Calculated properties

Compound; System; Theory; Remark; Result
HNMe2 adsorbed on Si(100)-(2×1), with one H on each dimer atom; coverage 0.85 per nm², intact; r2SCAN+rVV10; -; nearest nonbonded approach of adsorbate H to surface Si 3.02 Å
H2 on clean CoSi2(111) with a Si-Co-Si trilayer termination; intact molecule, surface coverage 0.91 nm^-2; r2SCAN+rVV10; at best metastable, as a reacted form is lower in r2SCAN+rVV10; "nearest nonbonded approach of adsorbate H to surface Si 3.51 Å; largest H-H bond length change upon adsorption 0.003 Å"